Q: What does PBEsol on r²SCAN geometries give for Zn diffusion by exchange with a vacancy in trigonal Ni₂Al₃ (P-3m1) (substitutional on the Al site, paired with V_Al) (remark: not checked against measurements; an upper bound; activation energies built on it missed their lab check)?
A: The in-plane migration barrier, (001) plane is 0.63 eV, the upper bound on the barrier to 3D long-range migration, Em is 1.00 eV and the peak energy of the highest impurity–vacancy exchange step, measured from the most strongly bound impurity–vacancy pair is 0.55 eV.

Task: estimate the PBEsol result for monoclinic Hf₀.₅Zr₀.₅O₂, space group P21/c, doped with magnesium (3.12% of cation sites) and containing 1.56% compensating oxygen vacancies (film constrained in plane to the (001) net of the polar phase, biaxially strained by +1%, own lowest-energy orientation, alloy modeled by one Zr₁₆Hf₁₅MgO₆₃ SQS) (remark: not checked against measurements).
Answer: energy relative to the polar orthorhombic Pca2_1 film -52.8 meV per formula unit

Task: estimate the HSE06-D3(BJ)//r²SCAN+rVV10 result for the reaction P(SiH3)3(g) + Cl* → P(SiH3)2* + SiH3Cl(g) (exchange with a surface group; the two bonds swap partners) at a surface Si atom on (001)-oriented silicon with a chemisorbed chlorine adlayer (2×1 reconstruction) (in-plane supercell area of 2.36 nm²) (remark: not checked against measurements).
Answer: ΔE_ads of the pre-reaction complex (negative when bound) -0.44 eV, energy of the separated products relative to the separated reactants -0.16 eV and energy of reaction with all products still adsorbed, relative to the isolated reactants 0.04 eV

Q: What does DD-PBE0 on HSE06 geometries give for a Ti–S defect pair (Ti_Si–S_C) in 4H-carborundum (P6₃mc) (4H polytype, charge +1, spin 1/2, on the quasi-cubic site of C and the quasi-cubic site of Si, about Cs symmetry, nucleus: Si with 3 C at 1.84 to 1.85 Å and 1 S at 2.17 Å, 3.78 Å from the atom with the most spin, mean of 2 alike) (remark: not fully relaxed)?
A: The ∫(ρ↑ − ρ↓) dV over the atom's Voronoi cell is 0.013 electrons.

Q: What does PBEsol on HSE06 geometries give for Cu on Zn's site next to Mg on Zn's site in wurtzite ZnO (P63mc) (charge +1, spin 1, about C1 symmetry, nucleus: Zn with 4 O at 1.95 to 2.04 Å, 3.29 Å from the atom with the most spin) (remark: the isotropic part lacks core polarization)?
A: The ⁶⁷Zn Fermi contact parameter a is -3.23 MHz and the ⁶⁷Zn anisotropic hyperfine constant b (A∥ = a + 2b) is -0.62 MHz.

Task: estimate the r²SCAN + T-matrix and Boltzmann transport result for C on N's site in wurtzite InN (P63mc) (neutral, 1 unpaired electron, 1e20 defects/cm³, averaged over directions) (remark: this method missed its lab check; leaves out scattering by the defect's spin or reorientation; rough, as its electronic state depends on the k-points; sensitive to a small gap between the defect's levels).
Answer: κ_lat at 300 K with boundary scattering (L = 20 nm) 10.6 W m-1 K-1, κ_lat at 300 K with boundary scattering (L = 100 nm) 23.4 W m-1 K-1 and κ_lat at 300 K with boundary scattering (L = 1000 nm) 39.7 W m-1 K-1

Task: estimate the rev-vdW-DF2 on r²SCAN+rVV10 geometries result for one Ne atom in a-ZrSiO₄ (remark: not checked against measurements; a learned potential made the glass).
Answer: median permeation barrier over 5 cells (highest point on the lowest-barrier path through the glass, relative to the free gas) 1.40 eV and activation energy for diffusion, from the most stable site to the top of the easiest path through the glass (median of 5 cells) 1.35 eV

Task: estimate the r²SCAN with a full core hole result for the O atom (of those within 4 Å) whose 1s level changes most at an O vacancy (charge 0) in amorphous ternary oxide containing gallium and zinc in a mole ratio of 5 to 1 (remark: such values missed their lab check; a learned potential made the glass; some sites include a lasting rearrangement of the glass).
Answer: average defect-induced shift in the spectral centroid of the O K edge, same atom with and without the defect, for the 7 absorbing sites bonded to 3 Ga -0.06 eV and shift of the intensity-weighted mean energy of the oxygen K-edge absorption from the same atom's defect-free value, averaged across the 3 sites where the absorber is bound to 3 Ga and 1 Zn -0.09 eV

Task: estimate the r2SCAN result for polar o-Hf₀.₅Zr₀.₅O₂ with 3.12% of the cations replaced by Zn and 1.56% of the O sites left vacant as compensation (film constrained in plane to the (001) net of the polar phase, biaxially strained by 0%, own lowest-energy orientation, alloy modeled by one Zr₁₆Hf₁₅ZnO₆₃ SQS) (remark: not checked against measurements).
Answer: theoretical band gap (counting any defect levels) 4.0 eV

Task: estimate the PBEsol result for perovskite-type CaTiO₃ in which barium replaces 6 of the calcium atoms and zirconium replaces 6 of the titanium atoms in 8 formula units (single quasirandom supercell with P1 symmetry at zero stress, pseudocubic axes a, b, c from shortest to longest) (remark: not checked against measurements; the perovskite cell's tilts and polarity may come from its cation order).
Answer: maximum absolute deviation of the lattice angles α, β, γ from 90° 0.2 °

Task: estimate the LAK on r²SCAN geometries result for an O atom (bonded to 2 In and 1 Ga; 3.11 Å from the defect) at an O vacancy with one H 3.3 Å away (charge -1; as H on metal; the missing O was bonded to 2 Ga and 1 Zn; the metals nearest to the vacant site are In at 1.5 Å, Ga at 1.8 Å, Zn at 2.1 Å, In at 3.2 Å and Ga at 3.3 Å) in amorphous multicomponent oxide with In, Ga and Zn cations in a mole ratio of 1:2:1 (remark: such values missed their lab check; a learned potential made the glass; metals trap two of the electrons, and in HSE06 such forms are almost never as stable as charge +1).
Answer: C_Q(¹⁷O) 4.24 MHz

Task: estimate the PBEsol ΔSCF on r²SCAN+rVV10 geometries result for an O atom (in Cl2HO3Si; bonded to H and O; accepting an H bond from O, donating an H bond to O) of the adsorbed product of the step O-SiHCl2* + O3 → O-SiCl2(OOOH)* (earlier: SiHCl3 binds at O-H and loses Cl as HCl) on α-cristobalite SiO2(101) with 4.9 single silanols per nm² (coverage 0.61 per nm²) (remark: its lab check passed, but had no case like this; the product may have lower forms; less sure, as electrons probably drifted into a level that the hole pulls down).
Answer: BE(O 1s) relative to E_vac of the surface prior to adsorption (single-line experimental calibration) 539.68 eV and O 1s binding energy shift relative to the substrate peak 1.74 eV

Task: estimate the r²SCAN+rVV10 result for wurtzite-structure GaN containing 8.33 at.% calcium and 8.33 at.% tin relative to total cations (stress-free, Ga₄₀Ca₄Sn₄N₄₈ SQS supercell, one configuration).
Answer: mean bond length at Ca sites 2.256 angstrom

Task: estimate the r²SCAN+rVV10 on rev-vdW-DF2 geometries result for an ordered monolayer of the alcohol C4H10O (R-OH → RO* + ½ H2, R = butyl) on clean Al(111) single-crystal surface (remark: not checked against measurements; a thicker slab binds a little more weakly; a small difference, which magnifies errors).
Answer: energy change per molecule added on taking the packing density from 3.63 to 4.15 per nm² (negative if energy is released) -0.8 eV and energy change per molecule added on taking the packing density from 4.15 to 4.84 per nm² (negative if energy is released) -0.6 eV

Q: What does r2SCAN give for Ge at the Rh/β-Si₃N₄ coincidence phase boundary, (111) plane of Rh against (0001) plane of β-Si₃N₄ (1 solute per 1.56 nm², 25:3 surface unit cell match, twist angle 30°, Si₃N₄ strain 2% and 2%) (remark: not checked against measurements; an idealized interface, with no sites tried inside the Si3N4)?
A: The solute binding energy at the most stable site relative to a substitutional site in bulk Rh, negative if bound is -0.89 eV.

Q: What does r²SCAN-D4//ωB97X-D3(BJ) give for the gas-phase dissociative electron attachment e⁻ + VH(vinyl)3 → VH(vinyl)2⁻ (rearranged) + C2H3 (remark: not checked against measurements)?
A: The 0 K thermochemical threshold energy is 1.30 eV.

Q: What does r²SCAN+rVV10//rev-vdW-DF2 give for the splitting of surface-bound SiBrI into surface-bound SiBr and one iodine adatom on the molybdenum/silicon-terminated (110) face of tetragonal MoSi₂ (remark: not checked against measurements)?
A: The reaction energy relative to isolated adsorbed species, without coadsorbate interactions is -0.17 eV.

Task: estimate the RPBE//r²SCAN+rVV10 result for the ligand transfer Cl* + Zn(C2H5)2 → C2H5* + ZnCl(C2H5), which hands C2H5 to a top Pd atom (originally bonded to 4 Cl) on (110) surface of α-PdCl₂ (surface area of 1.55 nm² per cell) (remark: r2SCAN+rVV10 missed its lab check on barriers).
Answer: reaction barrier with respect to the adsorbed reactant 0.41 eV, TS energy relative to separated reactants 0.88 eV, reverse barrier from the adsorbed products 1.03 eV and effective barrier including desorption, defined as the largest rise from any state to a later state 0.88 eV

Task: estimate the r2SCAN result for a Mn–B defect pair (Mn_Ga–B_Ga) in hexagonal gallium(III) nitride (charge 0, C1 symmetry, local vibrational mode: the 9th highest of 9, in a phonon gap) (remark: its lab check passed, but had no case like this).
Answer: harmonic vibrational frequency shift on substituting ¹⁰B for the defect's ¹¹B 2.0 cm⁻¹

Task: estimate the TASK on r²SCAN geometries result for GaAlAs2 (P-4m2) with C on 1.56% of the As sites (3.4×10²⁰ cm⁻³) (ordered alloy, periodic array of neutral dopants, at the undoped r2SCAN lattice, no spin-orbit coupling) (remark: the same calculation in HSE06 missed its lab check).
Answer: hole effective mass from the plasma frequency 0.472 m_0 and bare plasma energy 1.00 eV

Task: estimate the r²SCAN+rVV10//rev-vdW-DF2 result for the elementary step Al(CH₃)₂Cl* → Al(CH₃)₂* + Cl* on NiAl(110) (Al/Ni termination) precovered with 3.0 ethylcyclopentadienyl (EtCp) per nm² (in-plane cell area 1.64 nm²) (remark: the same calculation in rev-vdW-DF2 missed its lab check on clean surfaces' barriers; getting through the layer probably has a higher barrier; it binds differently on the clean surface; the clean surface's cell may differ in width).
Answer: ΔEa,app (covered − clean), with gas-phase reference states 1.18 eV

Q: What does r²SCAN+rVV10 give for layered hexagonal (held flat) AlN with Mg on 12.5% of the cation sites and Hf on 12.5% of the cation sites, with the dopants filling adjacent basal planes in turn (stress-free, Al36Mg6Hf6N48 cell) (remark: not checked against measurements)?
A: The unit-cell dimension a is 3.411 angstrom and the c-axis length is 4.193 angstrom.

Q: What does r2SCAN give for an O atom (bonded to 3 Ga and 1 Zn; 2.48 Å from the defect) at an O vacancy holding one H (charge +1; as H on metal; the missing O was bonded to 1 In, 1 Ga and 1 Zn; nearest metals Ga at 1.9 Å, In at 2.2 Å, Zn at 2.2 Å, Ga at 3.4 Å and Ga at 3.6 Å) in amorphous multicomponent oxide with In, Ga and Zn cations in a mole ratio of 1:4:1 (remark: not checked against measurements; a learned potential made the glass; without the cell's charged background, about 0.2 eV higher per unit of positive charge; with the core hole its sign may differ)?
A: The initial-state ΔBE(O 1s) vs. the O mean in the defect-free film is 0.65 eV and the initial-state O 1s core-level binding energy shift relative to the same atom in the defect-free structure is 0.41 eV.

Task: estimate the DD-PBE0 result for low-density a-InGaZnO₄ (5.53 g/cm³) with interstitial O (at a site where it rests at charge 0 as a peroxide ion, with O bonded to Zn at 2.06 Å, Ga at 2.28 Å, In at 2.38 Å, and O bonded to Zn at 2.01 Å, In at 2.19 Å, Fermi level at the conduction band minimum, against ½O2) (remark: a learned potential made the glass; not checked against measurements, and a related check on crystals missed; one site in one model).
Answer: formation energy in charge state 0 0.79 eV and formation energy in charge state -2 -1.90 eV

Q: What does r²SCAN+rVV10//rev-vdW-DF2 give for SiH₃Cl* on CH₂CHCH₂-precovered Ni-terminated δ-Ni₂Si(100) (cell axes ordered b < a < c, 2.9 CH₂CHCH₂ per nm²) (in-plane cell area 1.05 nm²) (remark: the same calculation in rev-vdW-DF2 missed its lab check on clean surfaces; the layer rearranges into a higher form than its reference, and a lower one may exist; it may split as it lands)?
A: The change in adsorption energy relative to the clean surface (positive = weaker binding) is 0.95 eV.

Task: estimate the rev-vdW-DF2 result for adsorbed SiHCl₃ on NiSi(111) (mixed Ni/Si termination, Ni precoverage 7.8 nm⁻²) (in-plane cell area 1.16 nm²) (remark: this method missed its lab check on clean surfaces; an adsorbed state may be short-lived; it may split as it lands).
Answer: binding energy to the surface (negative if bound) -1.60 eV

Task: estimate the r2SCAN result for an O atom (bonded to 1 In, 1 Ga and 1 Zn; 3.33 Å from the defect) at an O vacancy (charge 0; the missing O was bonded to 1 In and 2 Ga; nearest metals Ga at 1.8 Å, In at 1.8 Å, Ga at 2.8 Å, Ga at 3.3 Å and Zn at 3.3 Å) in amorphous multicomponent oxide with In, Ga and Zn cations in a mole ratio of 1:3:2 (remark: not checked against measurements; a learned potential made the glass; with the core hole its sign may differ).
Answer: initial-state ΔBE(O 1s) vs. the O mean in the defect-free film -0.23 eV and initial-state O 1s core-level binding energy shift relative to the same atom in the defect-free structure -0.24 eV

Q: What does r2SCAN give for an O atom (bonded to 3 In and 1 Zn; 3.06 Å from the defect) at interstitial H (charge -1; as H on metal; nearest metals In at 1.9 Å, In at 2.0 Å, In at 2.2 Å, In at 3.0 Å and Zn at 3.3 Å) in amorphous In-Zn oxide (In:Zn = 2:1) (remark: not checked against measurements; a learned potential made the glass; usually not the lowest form at this charge; includes a lasting rearrangement of the glass; without the cell's charged background, about 0.2 eV higher per unit of positive charge; with the core hole its sign may differ)?
A: The initial-state ΔBE(O 1s) vs. the O mean in the defect-free film is -0.25 eV and the initial-state O 1s core-level binding energy shift relative to the same atom in the defect-free structure is 0.09 eV.

Q: What does binary-encounter-Bethe (BEB) theory on G0W0 levels//ωB97X-D3(BJ) give for gaseous InMe2I (name: iododimethylindium) (remark: not checked against measurements)?
A: The electron-impact TICS at 70 eV is 16.6 Å², the electron-impact TICS at 100 eV is 15.7 Å², the electron-impact TICS at 200 eV is 12.1 Å², the electron-impact TICS at 500 eV is 7.07 Å² and the electron-impact TICS at 1000 eV is 4.29 Å².

Task: estimate the LAK on r²SCAN geometries result for an O atom (bonded to 2 In and 2 Zn; 3.33 Å from the defect) at an O vacancy (charge +2; the missing O was bonded to 2 In and 2 Zn; nearest metals Zn at 2.4 Å, In at 2.5 Å, Zn at 2.7 Å, In at 2.8 Å and Zn at 2.9 Å) in amorphous ternary oxide containing indium and zinc in a mole ratio of 1 to 1 (remark: such values missed their lab check; a learned potential made the glass).
Answer: C_Q(¹⁷O) -2.36 MHz

Q: What does r²SCAN+rVV10 with PBEsol's Born charges and ε∞ give for the perovskite phase of LaLuO₃ (epitaxial (110) film, in-plane biaxial strain of +2%, orthorhombic Pnma, pseudocubic a ≤ b, monodomain, 0 K, strain held fixed) (remark: not checked against measurements)?
A: The secant permittivity along the film normal between ±1 MV/cm is 29.1, the induced OOP polarization at a bias field of 1 MV/cm is 2.49 μC cm⁻² and the stored energy density U (E = 1 MV/cm, out of plane) is 1.26 J/cm³.

Task: estimate the rev-vdW-DF2 result for an ordered monolayer of the alcohol C18H38O (R-OH → RO* + ½ H2, R = octadecyl) on bare Cu(100) (remark: not checked against measurements; a small difference, which magnifies errors).
Answer: energy change per molecule added on taking the packing density from 3.94 to 4.51 per nm² (negative if energy is released) -2.1 eV and energy change per molecule added on taking the packing density from 4.51 to 5.26 per nm² (negative if energy is released) -1.7 eV